At the r2SCAN+rVV10 level, a single Ru adatom on Ir(111) (remark: functionals disagree on its spin) shows a nearest-neighbor Ir distance at the saddle point of the minimum-barrier hop of 2.41 angstrom, an adatom height at the transition state of the easiest hop, relative to the clean surface's outermost atom of 1.95 angstrom, a Bader charge at the saddle point of the lowest-barrier hop of 0.36 e and a magnitude of the adatom's Hirshfeld magnetic moment (spin only) at the easiest hop's transition state of 2.45 Bohr magnetons. At the r2SCAN+rVV10 level, a single Ir adatom on one layer of pseudomorphic Ir on Ru(0001) (remark: the added element's arrangement is assumed) shows a nearest-neighbor Ir distance at the saddle point of the minimum-barrier hop of 2.42 angstrom, an adatom height at the transition state of the easiest hop, relative to the clean surface's outermost atom of 1.96 angstrom, a Bader charge at the saddle point of the lowest-barrier hop of -0.06 e and a magnitude of the adatom's Hirshfeld magnetic moment (spin only) at the easiest hop's transition state of 1.17 Bohr magnetons.